Computed values

MACE-MPA-0 (machine-learned potential) gives Cu2Mn2AsSb [P4mm, #99] (-2.4% uniaxial strain along [001]) (remark: not the ground state) an energy relative to the unstrained cell of 2.486 meV/atom and a uniaxial stress, positive in tension of -2.046 GPa. MACE-MPA-0 (machine-learned potential) gives cubic SrF2 [Fm-3m] (+1% biaxial strain in the (001) plane) an energy relative to the unstrained cell of 1.384 meV/atom and a mean in-plane stress, positive in tension of 1.289 GPa. DFT (PBEsol) predicts that InGaTe2 [I4/mcm, #140] (+3.6% biaxial strain in the (001) plane) has an energy relative to the unstrained cell of 10.89 meV/atom and a mean in-plane stress, positive in tension of 1.626 GPa. MACE-MPA-0 (machine-learned potential) gives SiC [Cm, #8] (+0.8% uniaxial strain along [010]) an energy relative to the unstrained cell of 0.435 meV/atom and a uniaxial stress, positive in tension of 1.596 GPa. PBE+D3(BJ) gives SnSe2 [Ibam] (+1.5% uniaxial strain along [100], other dimensions held) an energy relative to the unstrained cell of 0.317 meV/atom and a uniaxial stress, positive in tension of 0.240 GPa. DFT (PBEsol) gives a free-standing 2D crystal of WRe2S3Se3 (-2% biaxial strain in its plane) an energy relative to the unstrained cell of 10.41 meV/atom and a mean in-plane stress, positive in tension of -2.808 N/m. PET-OMAD-S (machine-learned potential) gives TlAg3Se2 [C2/m, #12] (-2.4% biaxial strain in the (001) plane) an energy relative to the unstrained cell of 4.690 meV/atom and a mean in-plane stress, positive in tension of -1.411 GPa. DFT (PBE) predicts that GaAlWO6 [P-421m] (-1% biaxial strain in the (001) plane) has an energy relative to the unstrained cell of 2.872 meV/atom and a mean in-plane stress, positive in tension of -3.906 GPa. DFT (PBEsol) gives InGaAl2P4 [R3m, #160] (-3% biaxial strain in the (0001) plane, other dimensions held) an energy relative to the unstrained cell of 25.30 meV/atom and a mean in-plane stress, positive in tension of -6.672 GPa. DFT (PBEsol) gives In3GaN4 [Pm] (+1.6% uniaxial strain along [010]) an energy relative to the unstrained cell of 1.792 meV/atom and a uniaxial stress, positive in tension of 2.600 GPa. MACE-MPA-0 (machine-learned potential) predicts that In3Te2S [P-3m1, #164] (+1.5% biaxial strain in the (0001) plane, other dimensions held) has an energy relative to the unstrained cell of 3.232 meV/atom and a mean in-plane stress, positive in tension of 1.184 GPa. EAM (force field) predicts that TiW [Cmmm, #65] (+0.8% biaxial strain in the (010) plane) has an energy relative to the unstrained cell of 2.423 meV/atom and a mean in-plane stress, positive in tension of 2.855 GPa.